r2SCAN0 run on monoclinic Ba₂SiGeO₆ (P2₁) (remark: doubtful: it includes the strain energy of another functional's geometry) finished: ΔH_mix relative to BaGeO₃ (P212121) and BaSiO₃ (P212121) = 4.091 meV per atom
PBEsol run on triclinic Ba₄Si₃GeO₁₂ (P1) finished: ΔH_mix relative to BaGeO₃ (P212121) and BaSiO₃ (P212121) = 2.206 meV per atom, hole effective mass mh* harmonically averaged over directions = 3.504 m₀